Ni2AuSn (space group Fm-3m) by optB88-vdW -> average volume per atom 15.0 Å³/atom
Fe3Pt2Ni3 (space group P4mm) by PET-OMat-S (machine-learned potential) -> average volume per atom 12.5 Å³/atom
TiWAl6 (space group P4/mmm) by PBEsol -> average volume per atom 15.1 Å³/atom
Zr6AlSb (space group P-6m2), at 7.5 GPa by CHGNet 0.3.0 (machine-learned potential) -> average volume per atom 20.5 Å³/atom